Simulation summary

We ran r2SCAN+rVV10 on the reaction OH* + Si(nBu)(OH)3 → C4H11O3Si* + H2O (Si(nBu)(OH)3 = butyltrihydroxysilane) on amorphous Al<sub>2</sub>O<sub>3</sub> surface with an OH density of 7.2 nm⁻² (1.11 nm² cell) (remark: not checked against measurements; one patch of a glass that a learned potential made; the slab has a lower form) and found that its reaction energy with the products still adsorbed, referenced to the separated reactants is -1.52 eV, its energy of the separated products relative to the separated reactants is -0.50 eV and its by-product desorption energy is 1.01 eV. We ran LAK + Landauer transport on the Σ39 (111) twist grain boundary in fcc Al (remark: the same calculation in r2SCAN missed its lab check) and found that its specific resistance is 0.309 fΩ m², its mean probability of electron backscattering at the interface is 29.7 % and its area-normalized Landauer conductance is 0.9624 ×10¹⁵ S/m². We ran r2SCAN+rVV10 on monolayer MoS<sub>2</sub> supported on a monolayer of polar α-phase In<sub>2</sub>Se<sub>3</sub> (√7×√7 on 2×2 cells, rotated by 19°, the polar layer strained to fit, as the polar layer's dipole switches from away from MoS2 to toward it) (remark: not checked against measurements) and found that its energy change ΔE is 0.93 meV/Å², its change in the vacuum-to-vacuum electrostatic potential difference, Δ(φ<sub>above</sub> − φ<sub>below</sub>) is 2.416 V, its conduction-band offset shift Δ[E<sub>c</sub>(MoS<sub>2</sub>) − E<sub>c</sub>(polar layer)] is -1.126 eV and its change in the average electrostatic potential at the MoS<sub>2</sub> atoms relative to that at the polar-layer atoms is 1.158 V. We ran harmonic transition-state theory on optB88-vdW//rev-vdW-DF2 on the reaction Ni(CH<sub>3</sub>CH(CH<sub>3</sub>)NCHCHNC(CH<sub>3</sub>)CH<sub>3</sub>)* → Ni* + CH<sub>3</sub>CH(CH<sub>3</sub>)NCHCHNC(CH<sub>3</sub>)CH<sub>3</sub>* on Ni/Si-terminated NiSi(111) (remark: the same calculation in rev-vdW-DF2 missed its lab check on barriers; the surface itself rearranges; the saddle has no imaginary mode on a rigid slab; the barrier may be far too high, as the path may not begin at the reactant's lowest pose) and found that its log10(k<sub>rev</sub>/s⁻¹) at 300 °C, per site at unit coverages is 5.0. We ran DFT (r2SCAN) on chlorine at the Σ9 (114)[1-10] symmetric tilt grain boundary in fcc rhodium (one solute atom per 1.23 nm²) (remark: this method missed its lab check) and found that its min E<sub>seg</sub> vs. substitutional solute in bulk Rh (E<sub>seg</sub> < 0: segregation favored) is -0.97 eV. When the copper–iridium neutral-atom pair in isolation (lowest electronic state found, spin-unrestricted) is calculated with scalar-relativistic MP2 (remark: unlike r2SCAN's), the excess of α over β electrons at an interatomic distance of 1.6 Å is 0.00. We ran HISS on interstitial Tc in diamond cubic Si (Fd-3m) (net spin 1 μB at charge 0 and 2 μB at charge -1) (remark: such values missed their lab check) and found that its full width at half maximum of the emission band at 0 K for electron capture at charge 0 is 0.05 eV and its emission bandwidth at 0 K for hole capture by a center of charge -1 is 0.06 eV. We ran DD-r2SCAN on nitrogen replacing oxygen complexed with nitrogen replacing oxygen in β-gallium sesquioxide (in its lowest form at each charge) (remark: the pair may not be bound; not checked against measurements) and found that its minimum eigenvalue of the elastic dipole tensor P(q = -2), electron chemical potential at the VBM (positive for a defect that expands the host) is 7.3 eV, its second-largest principal value of the elastic dipole tensor P<sub>ij</sub> at q = -2 with the Fermi level at the valence band edge (positive sign for expansion) is 9.9 eV and its largest elastic dipole eigenvalue at charge -2, Fermi energy at the valence-band maximum (positive if the lattice expands) is 11.0 eV.